CoSi2 (Fm-3m), one excess Sn atom, kick-out configuration on an Si site; PBEsol (remark: not checked against measurements; a lower pair with a displaced host atom isn't counted); ΔEf relative to the most stable Sn site (Co-rich limit set by E_f = 0 for a native defect) 1.55 eV; ΔEf relative to the most stable Sn site (Si-rich limit set by E_f = 0 for a native defect) 1.12 eV; relative formation energy of Sn (most stable site = 0) at chemical potentials midway between the two limits 1.34 eV